Simulation summary

compound & space group & theory & result & experimental value \\
\hline
Hg$_2$TiTe$_4$ & I$\bar{4}$, #82 & HSE06 with spin-orbit coupling & calculated bandgap energy 0.66 eV & - \\
Y$_2$CuGa$_3$ & P3m1, #156 & r2SCAN & density 6.31 g/cm³; energy above the lowest-energy combination of other phases 1 meV/atom; cohesion energy 4.12 eV atom⁻¹; total DOS at the Fermi energy 0.20 per eV per atom & - \\
HfPS & P4/nmm, #129 & r2SCAN & density 8.04 g/cm³; energy above the lowest-energy combination of other phases 131 meV/atom; cohesion energy 5.53 eV atom⁻¹; total DOS at the Fermi energy 0.27 per eV per atom & - \\
marcasite ruthenium diphosphide & - & r2SCAN & density 6.19 g/cm³; energy above the lowest-energy combination of other phases -76 meV/atom; cohesion energy 5.05 eV atom⁻¹ & density 6.26 g/cm³ (loellingite, 298 K) \\